| compound | space group | method | result |
|---|---|---|---|
| rhombohedral Ca2Pt3O8 | No. 166 | DFT (r2SCAN) | ⟨q_Bader⟩(Ca) 1.62 e; ⟨q_Bader⟩(Pt) 1.58 e; ⟨q_Bader⟩(O) -1.00 e |
| tetragonal Hf2FeAl | No. 123 | DFT (r2SCAN) | ⟨q_Bader⟩(Hf) 1.03 e; ⟨q_Bader⟩(Fe) -1.20 e; ⟨q_Bader⟩(Al) -0.87 e |
| orthorhombic Ag2NiF5 | No. 55 | r²SCAN+U | ⟨q_Bader⟩(Ag) 1.05 e; ⟨q_Bader⟩(Ni) 1.50 e; ⟨q_Bader⟩(F) -0.72 e |
| rhombohedral CaIn(BO3)2 | No. 148 | DFT (r2SCAN) | ⟨q_Bader⟩(Ca) 1.66 e; ⟨q_Bader⟩(In) 2.07 e; ⟨q_Bader⟩(B) 2.42 e; ⟨q_Bader⟩(O) -1.43 e |
| monoclinic OsBr3Cl | No. 9 | r²SCAN+rVV10 | ⟨q_Bader⟩(Os) 1.16 e; ⟨q_Bader⟩(Br) -0.27 e; ⟨q_Bader⟩(Cl) -0.36 e |
| rhombohedral Sb4Se3 | No. 166 | r²SCAN+rVV10 | ⟨q_Bader⟩(Sb) 0.51 e; ⟨q_Bader⟩(Se) -0.67 e |
| monoclinic Y2Cu7Zn3 | No. 10 | DFT (r2SCAN) | ⟨q_Bader⟩(Y) 1.71 e; ⟨q_Bader⟩(Cu) -0.42 e; ⟨q_Bader⟩(Zn) -0.17 e |
| rhombohedral MgCo2F6 | No. 146 | r²SCAN+U | ⟨q_Bader⟩(Mg) 1.80 e; ⟨q_Bader⟩(Co) 1.55 e; ⟨q_Bader⟩(F) -0.81 e |